O vacancy with extra NH, near the a-HfO2/a-In2O3 interface, d_int = 2.0 Å (in a-HfO2, from interface #1); r2SCAN (remark: one site in one model; the passivant doesn't stay bonded at the defect; the defect moves or rebonds away from this site; a nearby site is lower; a lower state of another sort isn't counted; includes a wider rearrangement of the stack; the same calculation in HSE06 missed its lab check); transition level above valence band of amorphous In2O3 (+6/+4) 0.33 eV